DFT results

[GGA-PBEsol] YZr5N6 (space group C2/m), (010) surface, 4.9 Å film: work function = 3.1 eV
[GGA-PBEsol] MnFeAl2 (space group I-4m2), (100) surface, 7.2 Å film: work function = 4.5 eV
[GGA-PBEsol] VCr, thin film exposing the (010) face, approximately 10 Å thick, {110} in cubic notation, with tungsten replacing the outermost chromium: work function = 5.2 eV
[r²SCAN] Ag₂Cu₇Al₃ (010) (space group Imm2, orthorhombic), 11.1 Å thin film: work function = 4.5 eV
[GGA-PBEsol] ZrPdSi (101̄0) (space group P6̄2m, hexagonal), 5.7 Å thin film: work function = 3.4 eV
[mBEEF] Y₈Ag₂Ga, thin film exposing the (100) face, about 8 Å thick, orientation given in the ordered crystal's axes, with cadmium in place of the outermost silver: work function = 3.5 eV
[r²SCAN] LaPd₆Te₂ (100) (space group I4mm, tetragonal), 8.2 Å thin film: work function = 4.2 eV
[HSE] Ta₈W (100) (space group I4/mmm, tetragonal), 4.9 Å thin film: work function = 3.7 eV
[DFT-LDA] TiAl₆ (100) (space group C2/m, monoclinic), 14.2 Å thin film: work function = 4.0 eV
[optB88-vdW] Ag2In3 (space group C2/m), (100) surface, 9.0 Å film: work function = 4.0 eV
[GGA-PBEsol] Sn2MnTe4 (space group C2/m), (100) surface, 13.5 Å film: work function = 4.4 eV
[EV93] Ir2Rh (space group I4/mmm), (100) surface, 5.4 Å film: work function = 4.3 eV
[DFT-LDA] Au2In (space group I4/mcm), (101) surface, 13.6 Å film: work function = 4.8 eV
[optB88-vdW] Ca₆Pd₂Ge (101̄0) (space group P6̄2m, hexagonal), 6.7 Å thin film: work function = 2.4 eV
[r²SCAN] PtPd₄Bi (100) (space group C2/m, monoclinic), 9.3 Å thin film: work function = 4.8 eV
[HSE] Sc₆Sn₂O, thin film exposing the (0001) face, about 10 Å thick, orientation given in the ordered crystal's axes, with yttrium in place of the outermost scandium: work function = 3.4 eV
[GGA-PBEsol] CaCu₂In (001) (space group Pmma, orthorhombic), 21.5 Å thin film: work function = 3.5 eV
[HSE] Mg₂La₈In (001) (space group C2/m, monoclinic), 7.6 Å thin film: work function = 2.9 eV
[GGA-PBEsol] zinc selenide (110) (space group P4₂/mnm, tetragonal), 12.1 Å thin film (remark: doubtful: the cell's symmetry or starting geometry may have kept it from a lower structure): work function = 4.8 eV; vs experimental value: ZnSe (F-43m): work function = 4.84 eV
[r²SCAN] Pd8Cu3 (space group C2/m), (100) surface, 8.3 Å film: work function = 4.9 eV
[optPBE-vdW] IrZn8, (100) film, about 8 Å thick ({110} on the underlying cubic axes): work function = 4.1 eV
[r²SCAN] CsMo₃Te₃ (101̄0) (space group P6₃/m, hexagonal), 8.7 Å thin film (remark: doubtful): work function = 2.9 eV
[r2SCAN+SOC] Sc2As (space group P4/nmm), (101) surface, 13.9 Å film: work function = 3.1 eV
[HSE] BaMgAuGa₂ (010) (space group Imm2, orthorhombic), 11.4 Å thin film: work function = 3.4 eV